When substitutional Y on the Ti site in amorphous Ti₃₈B₂₅N₃₇ (mean of the per-site values) is calculated with DFT-r2SCAN (remark: not checked against measurements; a learned potential made the glass; sites were chosen for an easy hop of the host's atom), the vacancy-mediated migration barrier into an adjacent Ti vacancy is 0.27 eV.
When Be on Ti's site in amorphous Ti47N33O20 (mean over sites) is calculated with DFT-r2SCAN (remark: not checked against measurements; a learned potential made the glass; only 2 sites gave a value; sites were chosen for an easy hop of the host's atom), the vacancy-mediated migration barrier into an adjacent Ti vacancy is 0.43 eV.